Computed values

With strained cells' stresses (r2SCAN), we obtain for diopside-type CaMgGe2O6 a longitudinal modulus, as AMSET was given it of 184 GPa. Calculations on NaMg4P3 in R-3m with strained cells' stresses (r2SCAN+rVV10) yield a longitudinal modulus, as AMSET was given it of 91 GPa. With strained cells' stresses (r2SCAN), we obtain for Na2CdTeS in P3m1 a longitudinal modulus, as AMSET was given it of 48 GPa. Calculations on SrCaPb in Pnma with strained cells' stresses (r2SCAN) yield a longitudinal modulus, as AMSET was given it of 57 GPa. Calculations on diamond cubic silicon in Fd-3m (temperature: 600, bands: hse06, carriers: holes, doping: 19) with strained cells' stresses (r2SCAN) yield a longitudinal modulus, as AMSET was given it of 188 GPa. Calculations on In2TeSe4 in I4/m with strained cells' stresses (r2SCAN+rVV10) yield a longitudinal modulus, as AMSET was given it of 49 GPa. Calculations on Ta2Te9 in P-1 with strained cells' stresses (r2SCAN+rVV10) yield a longitudinal modulus, as AMSET was given it of 33 GPa. With strained cells' stresses (r2SCAN), we obtain for wurtzite magnesium selenide in P63mc a longitudinal modulus, as AMSET was given it of 73 GPa. With DFT-r2SCAN, we obtain for SrCa4O5 in I4/m (temperature: 300, carriers: electrons, doping: 19) a longitudinal modulus, as AMSET was given it of 211 GPa. Calculations on orthorhombic strontium zirconium oxide in Pnma with strained cells' stresses (r2SCAN) yield a longitudinal modulus, as AMSET was given it of 279 GPa. With strained cells' stresses (r2SCAN+rVV10), we obtain for Li2InAlTe4 in I-4 a longitudinal modulus, as AMSET was given it of 47 GPa. With strained cells' stresses (r2SCAN+rVV10), we obtain for monoclinic zinc diarsenide a longitudinal modulus, as AMSET was given it of 109 GPa. Calculations on Sr3In2P4 in Pnnm (temperature: 600, carriers: holes, doping: 19) with strained cells' stresses (r2SCAN+rVV10) yield a longitudinal modulus, as AMSET was given it of 92 GPa.